Computed values

Calculations on ordered Sn0.25Si0.25Ge0.5 in P-4m2 (-2.25% biaxial strain parallel to (001), zero out-of-plane strain) with TASK yield a computed VBM–CBM gap of 0.63 eV. With HSE06 hybrid DFT, we obtain for Fr2RbH3 in I4/mmm (biaxial ε_∥ = -3%, (100) plane) a computed VBM–CBM gap of 3.01 eV. Calculations on Li3BrICl in Cc with r2SCAN meta-GGA yield a computed VBM–CBM gap of 5.04 eV. With r2SCAN+rVV10, we obtain for Ta2Mo2C3 in R3m a computed VBM–CBM gap of 0.00 eV. Calculations on ScTa3Zr2 in P-62m with sX-LDA yield a computed VBM–CBM gap of 0.00 eV. Calculations on Sc2S3 in P-3m1 with r2SCANh yield a computed VBM–CBM gap of 2.49 eV. Measurements on Sc2S3 (Fddd) find a band gap of 2.8 eV. Calculations on Sr2CaRuSe6 in I4/m with r2SCAN meta-GGA yield a computed VBM–CBM gap of 0.00 eV. Calculations on Al6GaP3As4 in R3m with vdW-DF-cx yield a computed VBM–CBM gap of 1.16 eV. With rVV10, we obtain for Bi2Te3 in C2/m a computed VBM–CBM gap of 0.24 eV. Measurements on Bi2Te3 (phase not stated) find a band gap of 0.15 eV (approximate value). Calculations on NaAg3SiSe4 in P-43m with HSE06 hybrid DFT yield a computed VBM–CBM gap of 1.59 eV. Calculations on InGaAl2N3Sb in Pm with HSE06 hybrid DFT yield a computed VBM–CBM gap of 0.00 eV. Calculations on CoSn2 in Fm-3m (biaxial ε_∥ = -1%, (001) plane) with WC yield a computed VBM–CBM gap of 0.00 eV.